DFT results

Within PBEsol, the band of the O-H stretch of hydrogen-bonded OH bonded to Si (the higher in wavenumber of 2 such; one mode per cell) at the reacting site after the step O-H* + SiMe3(NEt2) → O-SiMe2(NEt2)* + CH4 on α-cristobalite SiO2(101) surface with 4.9 single silanol groups per nm² (slab model with a cell area of 1.6 nm²) (remark: not checked against measurements; the product may have lower forms; rough, from few k-points) is found to have an in-plane infrared intensity Ix + Iy per cell of 1000 km/mol. Within PBEsol, the band of the wag of NH2 bonded to two Mo (one mode per cell) at the reacting site before the step NH2* → NH* + H* (earlier: NH2 is adsorbed alone) on adsorbate-free Mo(110) (slab model with a cell area of 1.1 nm²) (remark: not checked against measurements) is found to have an infrared intensity I⊥ (per cell, field perpendicular to the surface plane) of 0.0 km/mol. Within rev-vdW-DF2, the band of the Hf-O stretch of OH bonded to Ga and Hf (one mode per cell) at the reacting site after the step O-HfCl3* + H2O → O-HfCl2(OH)* + HCl (earlier: HfCl4 binds at O-H and loses Cl as HCl) on a-InGaZnO4 terminated by OH at an areal density of 6.9 nm⁻² (slab model with a cell area of 1.2 nm²) (remark: not checked against measurements; one small patch, and a learned potential made the glass; other bonds also changed, which the equation doesn't show; the product may have lower forms) is found to have an infrared intensity I⊥ (per cell, field perpendicular to the surface plane) of 5.7 km/mol. Within HSE06-D3(BJ), the band of the antisymmetric C-H stretch of CH3 bonded to N (mixed with the C-H stretch of CH3 bonded to N; the 3rd highest in wavenumber of 3 such; 2 modes per cell) at the reacting site after the step Hf(NMe2)4 → Hf(NMe2)3* + NMe2* on bare (10-10) facet of AlN (slab model with a cell area of 0.9 nm²) (remark: not checked against measurements; this method's intensities are noisy here, and weak ones by twofold or more; the product may have lower forms) is found to have an infrared intensity I⊥ (per cell, field perpendicular to the surface plane) of 35 km/mol. The band of the Ru-C stretch of CH bonded to two C and Ru (2 modes per cell) at the reacting site after the step O-H* + Ru(EtCp)(dmpd) → O-Ru(EtCp)* + Hdmpd (dmpd = 2,4-dimethylpentadienyl) on hydroxylated (-111) face of monoclinic-phase HfO2 with singly coordinated OH at 2.3 nm⁻² and bridging OH at 2.3 nm⁻² (slab model with a cell area of 1.3 nm²) was studied in PBEsol (remark: not checked against measurements; the product may have lower forms), where its infrared intensity I⊥ (per cell, field perpendicular to the surface plane) equals 0.9 km/mol. The band of the bend of OH bonded to two Al (the 3rd highest in wavenumber of 4 such; one mode per cell) at the reacting site after the step O-H* + Si(nPr)Cl3 → O-Si(nPr)Cl2* + HCl on hydroxylated α-Al2O3(0001), with 15.3 bridging OH per nm² (1.4 nm² cell) was studied in rev-vdW-DF2 (remark: not checked against measurements; the product may have lower forms), where its infrared intensity I⊥ (per cell, field perpendicular to the surface plane) equals 0.5 km/mol. The band of the symmetric Ru-O stretch of O bonded to C and three Ru (mixed with the motion of the slab's own bonds; skeletal bend at Ru bonded to O and 9 Ru; one mode per cell) at the reacting site before the step OMe* → H2C=O* + H* (earlier: OMe is adsorbed alone) on adsorbate-free Ru(0001) (slab model with a cell area of 1.0 nm²) was studied in r2SCAN+rVV10 (remark: not checked against measurements), where its infrared intensity I⊥ (per cell, field perpendicular to the surface plane) equals 0.8 km/mol. Within PBEsol, the band of the antisymmetric Si-N stretch of NH bonded to two Si (one mode per cell) at the reacting site after the step N-H* + SiH3(NiPr2) → N-SiH3* + HNiPr2 on β-Si3N4(0001) functionalized with NH2 at 6.0/nm² and NH at 6.0/nm² (slab model with a cell area of 1.5 nm²) (remark: not checked against measurements; the product may have lower forms; rough, from few k-points) is found to have an in-plane infrared intensity Ix + Iy per cell of 28 km/mol.